Simulation summary

Mg3Cd3SeTe5 [P3m1] by PET-MAD-S 1.6 (machine-learned potential) → elastic constant C44 8.80 GPa, Hill-averaged Poisson ratio 0.370, longitudinal sound velocity vl (polycrystalline) 3.331 km s⁻¹, S-wave velocity of the polycrystalline material 1.512 km s⁻¹, θD from elastic constants 157.8 K
LuNiGa [P-6m2], on the lattice of LaNiGa by GGA-PBEsol → net spin moment 0.00 μB per atom
barium oxide (BaO) [P6_3/mmc] by PET-OMAD-S (machine-learned potential) → volume per atom 24.4 Å3/atom
Ag2RhCu [P4mm], on the lattice of Ir2RhCu by WC → electronic DOS in a window of about ±0.2 eV centered on the Fermi energy 0.929 states/eV per atom, mean Fermi speed 3.260 10⁵ m/s
NbBrCl [P3m1] by rVV10 → elastic constant C13 15.72 GPa, elastic constant C33 45.97 GPa, elastic constant C44 5.21 GPa, Hill-averaged Poisson ratio 0.340
AgAu5Zn2 [I4/mmm] by PET-MAD-S 1.6 (machine-learned potential) → formation energy per atom -0.13 eV atom⁻¹
Al3Ni2 [Immm], -1% biaxial strain in the (100) plane by BEEF-vdW → volume per atom 13.3 Å3/atom
AgGeP [R3m], on the lattice of AuGeP by r²SCAN → ⟨dNN⟩ 2.336 Å, average distance from the Ag site to its 2 nearest neighbors 2.385 Å
Ti5Cu [Cmmm] by r²SCAN → density 5.183 g/cm^3, ⟨dNN⟩ 2.810 Å, lattice parameter a 4.027 Å, unit-cell edge length b 11.96 Å, length of lattice vector c 4.030 Å, average first-shell bond length around the Ti site 2.982 Å
LaAgSi [I-4m2] by GGA-PBEsol → bulk modulus B 85 GPa
TiVGe [Pmmn] by GGA-PBEsol → formation energy per atom -0.64 eV atom⁻¹
Zr2WSi2 [P4/mbm] by mBEEF → volume per atom 16.7 Å3/atom
Ag2Cu [P4/mmm] by r2SCAN+SOC → electronic DOS in a window of about ±0.2 eV centered on the Fermi energy 0.280 states/eV per atom
MgZr6Sn [P-6m2] by DFT-LDA (remark: doubtful: it includes the strain energy of another functional's geometry) → formation energy per atom -0.22 eV atom⁻¹
Mn2FeB2 [Cmmm] by GGA-PBEsol → lowest zone-center optical phonon frequency (negative if imaginary) 192.8 1/cm
Cs2ZnGeCl6 [Fm-3m] by DFT-LDA → lowest zone-center optical phonon frequency (negative if imaginary) 50.29 1/cm
CaPdAg4 [F-43m], +0.5% biaxial strain in the (111) plane by r²SCAN → electronic DOS in a window of about ±0.2 eV centered on the Fermi energy 0.261 states/eV per atom, ΔE vs. the undeformed cell 0.401 meV per atom, average in-plane stress (σxx + σyy)/2 (tensile > 0) 0.673 GPa
TaMo4 [R-3m] by EAM (force field) → lowest zone-center optical phonon frequency (negative if imaginary) 147.7 1/cm
KLiCu2Br4 [I222] by GGA-PBEsol (remark: without LO-TO splitting) → top zone-centre optical mode 305 1/cm
Ge3P4 [P31c] by HSE → calculated band gap 1.20 eV
Co3Si [P6_3/mmc], -2.4% uniaxial strain along [0001] by HISS → calculated band gap 0.00 eV; vs measured: unstrained Co3Si (phase not stated): band gap 0 eV (metallic, no gap)
VFeCoAl [F-43m] by SevenNet-l3i5 (machine-learned potential) → lowest zone-center optical phonon frequency (negative if imaginary) 116.8 1/cm
CaAu2Si [R-3m], on the lattice of CaCu2Si by r²SCAN → electronic DOS in a window of about ±0.2 eV centered on the Fermi energy 0.361 states/eV per atom, mean Fermi speed 8.767 10⁵ m/s, directionally averaged bare plasma frequency 7.207 eV, in-plane Drude plasma frequency 8.509 eV, Drude plasma energy ħω_p along the c axis 3.317 eV, directionally averaged resistivity–mean free path product 9.623 10⁻¹⁶ Ω m²
Na3Sc2AlSb3H3 [R3] by r²SCAN → volume per atom 22.4 Å3/atom